Mg at a Σ = 13 (510)[001] symmetric tilt GB in face-centred cubic Cu (Cu-site substitution at the loosest site, GB area per solute 0.98 nm²) was studied in r²SCAN (remark: this method missed its lab check), where its segregation energy relative to a substitutional site in bulk Cu (negative = favorable segregation) equals -1.03 eV.